[HSE06] rhombohedral KO8S2Y in R-3: computed minimum direct energy gap = 7.64 eV, D_calc = 2.84 g/cm3
[HSE06] orthorhombic CsO6SbTe in Imma: computed minimum direct energy gap = 3.12 eV
[r2SCAN] orthorhombic CuKNa2O2 in Pnnm: computed minimum direct energy gap = 2.15 eV
[r2SCAN+rVV10] orthorhombic RbOH·4H2O in Cmm2: computed minimum direct energy gap = 5.00 eV